Compound	Symmetry	Case	Functional	Remark	Result	observed
Hf3Zr4TiN8	No. 166	-	r²SCAN	-	unit-cell parameter a 6.395 angstrom; length of lattice vector c 15.72 angstrom	-
Ga3SeS2	-	Cd dopant on a Ga site (site 4 of 6) in a sheet, 1/18 substitution	r²SCAN	-	unit-cell parameter a 3.698 angstrom; lattice parameter b 19.18 angstrom; out-of-plane distance between the outermost atoms 4.759 angstrom; avg. dopant–NN distance (4 neighbors) 2.565 angstrom; relative variation of the area per atom 1.805 %	-
Hf2V3Rh	R-3m	Y substituting for Hf, 1 in 8	r²SCAN	-	unit-cell parameter a 5.155 angstrom; length of lattice vector c 12.79 angstrom; avg. dopant–NN distance (16 neighbors) 3.101 angstrom; change in cell volume per atom 1.484 %	-
V5Mo3	No. 123	W dopant on a Mo site (site 2 of 2), 1/12 substitution	r²SCAN	-	unit-cell parameter a 3.044 angstrom; length of lattice vector c 12.13 angstrom; avg. dopant–NN distance (8 neighbors) 2.640 angstrom; change in cell volume per atom 0.086 %	-
TiPt6Sn	No. 123	-	r²SCAN	-	unit-cell parameter a 3.967 angstrom; length of lattice vector c 7.980 angstrom	-
Cu4ZrS4	No. 121	-	HSE	-	unit-cell parameter a 5.595 angstrom; length of lattice vector c 10.83 angstrom; theoretical density 4.641 g cm⁻³; mean distance to the closest neighbouring atom 2.359 angstrom; shortest interatomic distance 2.337 angstrom	-
Sc4BiSb2	No. 122	-	r²SCAN	-	unit-cell parameter a 8.782 angstrom; length of lattice vector c 8.688 angstrom	-
Mn3SnGe2	No. 191	-	r²SCAN	-	unit-cell parameter a 5.278 angstrom; length of lattice vector c 4.022 angstrom	-
Ba2Zn6Sn3	No. 157	Cs dopant on a Ba site, 1/6 substitution	r²SCAN	-	unit-cell parameter a 8.275 angstrom; length of lattice vector c 4.648 angstrom; avg. dopant–NN distance (15 neighbors) 3.699 angstrom; change in cell volume per atom 1.890 %	-
Y2Ni3MnGe4	No. 21	Fe dopant on a Ni site (4-fold site), 1/9 substitution	r²SCAN	not the ground state	unit-cell parameter a 5.709 angstrom; lattice parameter b 5.707 angstrom; length of lattice vector c 10.07 angstrom; avg. dopant–NN distance (4 neighbors) 2.520 angstrom; change in cell volume per atom 0.559 %	-
antifluorite Mg2Ge	-	Nb dopant on a Mg site, 1/32 substitution	r²SCAN	-	unit-cell parameter a 6.361 angstrom; avg. dopant–NN distance (4 neighbors) 2.702 angstrom; change in cell volume per atom -0.300 %	-
TiGe	-	(001) thin film, ~9 Å thick	GGA-PBEsol	-	unit-cell parameter a 3.574 angstrom; lattice parameter b 9.528 angstrom; mean distance to the closest neighbouring atom 2.537 angstrom; out-of-plane distance between the outermost atoms 7.709 angstrom	-
famatinite Cu3SbS4	No. 121	In dopant on a Cu site (site 2 of 2), 1/12 substitution	r²SCAN	-	unit-cell parameter a 5.454 angstrom; length of lattice vector c 10.83 angstrom; avg. dopant–NN distance (4 neighbors) 2.487 angstrom; change in cell volume per atom 3.939 %	-
BiPO4	No. 63	-	HSE	-	unit-cell parameter a 6.998 angstrom; lattice parameter b 6.438 angstrom; length of lattice vector c 7.240 angstrom; theoretical density 6.189 g cm⁻³; mean distance to the closest neighbouring atom 1.671 angstrom; shortest interatomic distance 1.526 angstrom	BiPO4 (P21/m): density 6.323 g/cm³
Ca2IrGaO6	No. 12	-	r²SCAN	-	unit-cell parameter a 9.358 angstrom; lattice parameter b 5.406 angstrom; length of lattice vector c 5.462 angstrom	-
Ga4PAsSb2	No. 82	Te dopant on a P site, 1/4 substitution	r²SCAN	-	unit-cell parameter a 5.925 angstrom; length of lattice vector c 11.75 angstrom; avg. dopant–NN distance (4 neighbors) 2.709 angstrom; change in cell volume per atom 3.687 %	-